DFT results

Ta3As2O10F [C2] by r2SCAN+rVV10 → modulus of rigidity (G) 37 GPa, tensile modulus 92 GPa
Mg(ClO4)2 (magnesium perchlorate) [P-3] by r²SCAN → ρ_calc 2.50 g/cc, E_hull (compound itself excluded from the hull) 81 meV atom⁻¹, crystal binding energy relative to isolated atoms 2.99 eV/atom; vs experiment: Mg(ClO4)2 (P21/c): density 2.6 g/cm³ (given as specific gravity)
Mg2In2Se5 [Imm2] by HSE → computed energy band gap 1.37 eV
MgV2O3 [P-3m1] by r2SCAN+rVV10 → ΔEf -2.51 eV/atom
BaS2 (barium disulfide) [C2/c] by AFQMC on cohesion (against r2SCAN+rVV10) → cohesive energy correction ΔE_coh from AFQMC -0.17 eV/atom
K3Ti2F9 [C2], bands: r2scan, kelvin: 600 by r2SCAN+DMFT on the frontier bands at 600 K, paramagnetic → PM-phase bandgap Eg with the frontier bands treated in DMFT 6.7 eV, long-lived local moment along one axis from paramagnetic DMFT on the frontier bands 1 μ_B, z component of the instantaneous local moment in frontier-band DMFT 1 μ_B
BaCe2YbO6 [R3] by r²SCAN → ΔEf -3.48 eV/atom
AcOF [R-3m] by r2SCAN+rVV10 → ρ_calc 8.26 g/cc, crystal binding energy relative to isolated atoms 6.70 eV/atom; vs experiment: AcOF (CaF2 type, Fm-3m): density 8.28 g/cm³ (X-ray density from lattice constants, X-ray diffraction)